Calculated properties

Within r2SCAN, RbIrSe2 [R-3m] is found to have a formation energy from the elements of -0.75 eV/atom.
Y3NbRu4 [#123] was studied in LDA, where its formation energy from the elements equals -0.30 eV/atom.
Ti3ZnN2 [#194] was studied in HSE06, where its formation energy from the elements equals -1.35 eV/atom.
Within r2SCAN, Ti2AgAl3 [#65] is found to have a formation energy from the elements of -0.37 eV/atom.
SnHfO4 [#47] was studied in PBEsol, where its formation energy from the elements equals -2.62 eV/atom.
Within HSE06, Nb2PtNi [#123] is found to have a formation energy from the elements of -0.45 eV/atom.
Within r2SCAN+rVV10, HfTiSe2Te2 [P-3m1] (remark: doubtful: it includes the strain energy of another functional's geometry) is found to have a formation energy from the elements of -1.09 eV/atom.
BaSr2CaTe4 [P2/m] was studied in WC (remark: doubtful: it includes the strain energy of another functional's geometry), where its formation energy from the elements equals -1.70 eV/atom.